First-principles data

BaRhGe2 in #63 / r²SCAN / electric field gradient Vzz at Ba 1.98 ×10²¹ V/m² / electric field gradient asymmetry η at the barium nucleus 0.76 / modulus of the barium nuclear quadrupole coupling e²Qq/h 11.3 MHz / Ba NQR frequency ν_NQR (highest line) 6.18 MHz / electric field gradient Vzz at Rh 3.71 ×10²¹ V/m² / electric field gradient asymmetry η at the rhodium nucleus 0.96
CaAcZn2 in #225 / r²SCAN / CIELAB lightness 83 / color coordinate a* 0.00 / CIELAB yellow-blue coordinate b* -8 / chroma C* 8
Na2Ba4Ru2O11 in #38 / r²SCAN / mean atomic volume 15.3 Å³ per atom
Mg6PtCu5 in #65 / r²SCAN / interband imaginary permittivity ε″ at 0.5 eV 70 / interband imaginary permittivity ε″ at 0.75 eV 33 / interband imaginary permittivity ε″ at 1 eV 26 / interband imaginary permittivity ε″ at 1.25 eV 16 / interband imaginary permittivity ε″ at 1.5 eV 16 / interband imaginary permittivity ε″ at 2 eV 14
Li2VO(P2O7) in #14 / r2SCAN+U / largest on-site spin moment (sphere-integrated) 0.73 μB / stabilization energy of the best altermagnetic state over the best competing magnetic state -1.4 meV per magnetic atom
YbH2P2O7 in C2/c / r²SCAN / average net Bader charge per Yb atom 1.72 e / average net Bader charge per H atom 0.67 e / average net Bader charge per P atom 3.87 e / average net Bader charge per O atom -1.54 e
CrRh3Pt2 in #65 / r²SCAN / 3d orbital population per Cr atom (occupied states) 4.9 / band center ε_3d − EF of occupied Cr states -2.18 eV / 4d orbital population per Rh atom (occupied states) 8.2 / band center ε_4d − EF of occupied Rh states -2.84 eV / 5d orbital population per Pt atom (occupied states) 8.9 / band center ε_5d − EF of occupied Pt states -3.80 eV
Ga2P3O9F3 in #176 / r2SCAN shifted to the HSE06 gap / ordinary refractive index at 589 nm 1.55 / index of refraction along c at a wavelength of 589 nm 1.58